WSSe/PtTeSe van der Waals heterostructure | HSE06 with r2SCAN's spin-orbit shift | calculated energy gap of the bottom layer 1.13 eV | calculated energy gap of the top layer 1.90 eV
Pca21 Bi2MoO6(100) on Fd-3m MgAl2O4(110) | r2SCAN+rVV10 with HSE06 band edges | valence band offset of the film with respect to the substrate 0.599 eV | conduction band offset of the film with respect to the substrate -3.63 eV
CsCl-type PrHg(110) on C-type Dy2O3(110) | r2SCAN+rVV10 | shortest interfacial contact distance 2.37 angstrom | interface dipole Δ 1.84 eV
rhombohedral Al2O3(01-12) on ferroelectric orthorhombic ZrO2(110) | r2SCAN+rVV10 with HSE06 band edges | valence band offset of the film with respect to the substrate -0.492 eV | conduction band offset of the film with respect to the substrate 2.20 eV
fcc Pt(100) on cubic CsHgF3(100) | r2SCAN+rVV10 | shortest interfacial contact distance 2.04 angstrom | interface dipole Δ 0.485 eV
tetragonal Mo2B(001) on antifluorite K2Te(110) | r2SCAN+rVV10 | shortest interfacial contact distance 2.85 angstrom | interface dipole Δ 3.04 eV
Amm2 BaTiO3(010) on Pm-3m SrTiO3(100), fit 3 | r2SCAN+rVV10 | work of separation W_sep 1.24 J/m^2 | shortest interfacial contact distance 1.93 angstrom | interface dipole Δ -0.578 eV
cubic BaO(100) on monoclinic ZrS3(001) | r2SCAN+rVV10 with HSE06 band edges | valence band offset of the film with respect to the substrate 1.09 eV | conduction band offset of the film with respect to the substrate 2.35 eV
Pm-3m VRh3(111) on I4/mmm MoSi2(110) | r2SCAN+rVV10 | work of separation W_sep 4.91 J/m^2 | shortest interfacial contact distance 2.53 angstrom | work function of the film minus that of the substrate 1.11 eV
cubic ScAs(100) on tetragonal Sr2TiO4(001) | r2SCAN+rVV10 | shortest interfacial contact distance 2.17 angstrom | interface dipole Δ 2.84 eV
PdSe2O5 (space group #15) | r2SCAN+rVV10 | calculated energy gap 1.24 eV
CrB-type ScSi (space group Cmcm) | r²SCAN | enthalpy of formation -0.87 eV atom⁻¹